First-principles data

rhombohedral RbOsF6 (space group R-3)
functional: r2SCAN meta-GGA
remark: doubtful
mean electron mass: 6.42 m_e

Si5C3 (space group R3m), +2% uniaxial strain along [0001], other dimensions held
functional: WC
calculated band gap: 0.00 eV

orthorhombic Cu2ZnSiSe2Te2 (space group Fmm2)
functional: r2SCAN meta-GGA
hole mass (harmonic mean over directions): 0.237 m_e

cubic Mn2IrSn (space group F-43m)
functional: HSE06 hybrid DFT
remark: not the ground state
energy of formation: -0.29 eV/atom

trigonal KMgRhCl6 (space group P312), on the lattice of RbMgRhCl6
functional: DFT (PBEsol)
static permittivity: 6.5

tetragonal HfRuRh2B (space group P4/mmm)
functional: r2SCAN meta-GGA
resistivity from phonons at 300 K (in the basal plane): 49.40 μΩ cm
resistivity from phonons at 300 K (along c): 25.86 μΩ cm
electron-phonon coupling constant λ: 0.495
electrons' mean free path at 300 K: 4.691 nm

CdHg2ZnTe4 (space group R3m)
functional: WC
energy of formation: -0.22 eV/atom

hexagonal Sc3Co (space group P6_3/mmc), on the lattice of Sc3Sn
functional: HSE06 hybrid DFT
remark: doubtful: the cells may be in different spin or electronic states, so their differences needn't come from the stated change
lowest optical phonon at the zone centre (negative if imaginary): -365.0 cm⁻¹

Ca2IrPdZn (space group Cm)
functional: optPBE-vdW
density of states within about 0.4 eV of the Fermi level: 0.377 states/eV per atom

hexagonal LaNi3Cu2 (space group P6/mmm), +2.4% biaxial strain in the (0001) plane, other dimensions held
functional: r2SCAN meta-GGA
density of states within about 0.2 eV of the Fermi level: 0.572 states/eV per atom
energy relative to the unstrained cell: 14.86 meV/atom
mean in-plane stress, positive in tension: 6.495 GPa

tetragonal HgIn2Te4 (space group P-42m)
functional: HSE12
calculated band gap: 1.59 eV
lab value: HgIn2Te4 (phase not stated): band gap = 0.86 eV (298 K)

orthorhombic CuZn2Ga (space group Pmm2)
functional: HSE06 hybrid DFT
remark: without LO-TO splitting
top optical phonon: 218 cm-1